## cubic TiFeIrIn in F-43m
SCAN results
calculated band-gap energy: 0.24 eV

## tetragonal Sc3In2Ga in P4/mmm
r²SCAN results
volume: 21.0 A^3/atom

## orthorhombic V5Fe in Cmmm
HSE results
remark: without LO-TO splitting
highest phonon wavenumber at q = 0 (without LO–TO splitting): 343 cm^-1

## B2 rhodium aluminide, -1% biaxial strain in the (111) plane
r²SCAN results
cell parameter a: 2.965 Å
mass density: 8.273 g cm⁻³
mean nearest-neighbour (NN) spacing: 2.558 Å
d_min(Al–first shell): 2.558 Å
first-shell Al bond distance (max.): 2.598 Å
strain perpendicular to the (111) plane: 0.739 %
experimental value: unstrained RhAl (CsCl type, Pm-3m): a = 2.99 Å; unstrained RhAl (Pm-3m): density 8.1 g/cm³ (X-ray)